DFT results

compound, case, theory, remark, result
rutile tin dioxide, "Ru_Sn, charge +1, spin 3/2, about D2h symmetry, nucleus: Sn with 6 O at 2.06 to 2.13 Å, 3.74 Å from the atom with the most spin, mean of 4 alike", PBEsol on HSE06 geometries, the isotropic part lacks core polarization, isotropic ¹¹⁹Sn hyperfine coupling constant A_iso -12.4 MHz; A_dip(¹¹⁹Sn) (A∥ = A_iso + 2A_dip) -1.42 MHz
"freestanding (100) film of cubic-phase CeO2 (fluorite, space group Fm-3m) with a thickness of 6 cation layers", "ε_∥ = +2% (biaxial), no surface passivation", r²SCAN+rVV10, not checked against measurements; the k-mesh can miss a band edge, depth of the bulk conduction band minimum below the mean vacuum level of the two faces 5.39 eV
InSb (F-43m) with Bi replacing 6.25% of the Sb atoms (9.0×10²⁰ cm⁻³), "regular array of uncharged dopant atoms, r2SCAN+rVV10-optimized cell of the undoped host, spin-orbit effects omitted", r²SCAN, the same calculation in HSE06 missed its lab check, calculated doping-induced band gap change between the host-like band edges -0.079 eV
decomposition of surface-bound CH3CH2I to surface-bound CH2CH2I and H on Rh(111) with 6.0 coadsorbed Cl atoms per nm², slab cell with a surface area of 1.01 nm², harmonic transition-state theory on optB88-vdW//rev-vdW-DF2, the same calculation in rev-vdW-DF2 missed its lab check on clean surfaces' barriers; any barrier to entering the layer is left out, "log₁₀ of the reaction probability per gas-surface collision at 300 °C, without blocking by the layer -5.1"